crystal & symmetry & case & functional & calculated smallest direct gap [eV] & lab value \\
\hline
zinc-blende GaSb & F-43m & +3.6% shear strain between [001] and [110] & HISS & 0.977 & unstrained GaSb (zincblende, F-43m): band gap 0.75 eV (300 K) \\